V_O defect in the TiN(001)–a-ZrO<sub>2</sub>–TiN(001) sandwich, 9.4 Å from the electrode's outer plane at interface 2, in the amorphous ZrO2, at a site bonded to 4 Zr, 8.6×10¹³ per cm² by LAK (remark: one site in one model; includes a wider rearrangement of the stack; not checked against measurements) → defect formation energy, E<sub>F</sub> set by the metal electrode, μ from the total energy of the O<sub>2</sub> molecule 5.77 eV, oxygen scavenging energy of this site, with the O ending as an interstitial in the electrode interior (negative = favorable) 7.73 eV, energy to transfer this site's O onto an already vacant N site of the electrode (negative if energetically favourable) 1.28 eV, ΔE for O transfer from this site to the nearest interface (negative = exothermic) 0.78 eV
F_N in a stack of (010)-oriented m-HfO<sub>2</sub> between (001)-oriented TiN electrodes, in the electrode's outer plane at interface 1, at a site bonded to 5 Ti, 9.4×10¹³ per cm² by HSE06 (remark: one site in one model; not checked against measurements) → E^f at E<sub>F</sub> of the metal electrode, vs. F<sub>2</sub> and N<sub>2</sub> molecules -1.30 eV